First-principles data

rev-vdW-DF2 predicts that the reaction NbCp(CO)2* → NbCp(CO)* + CO* on Si-terminated NbSi2(10-12) (remark: the surface itself rearranges) has a Nb-C distance in the transition state (breaking bond) of 2.37 Å, a magnitude of the transition state's imaginary frequency (rigid slab) of 147 cm-1, a net Bader charge on the adsorbate in the transition state of -1.57 e and a zero-point correction to the forward barrier of -0.02 eV.